Computed values

Formula, Case, Functional, Remark, "Log10 of the rate constant of crossing the barrier in s⁻¹ (from the adsorbed state, 300 °C)", "Log10 of the rate constant of crossing the barrier in s⁻¹ (from the adsorbed state, 400 °C)"
α-cristobalite SiO₂(101) terminated by 4.9 non-geminal single silanol groups per nm², "reaction O-AlMe(OiPr)* + O3 → O-Al(OiPr)(CH2-OOOH)* (oxidant's insertion; following O-H* + AlMe2(OiPr) → O-AlMe(OiPr)* + CH4; the grafted Al is bonded to one O and one OH of the surface), 1.63 nm² cell", transition-state theory on r²SCAN+rVV10, not checked against measurements; one determinant describes ozone poorly, 8.4, 9.0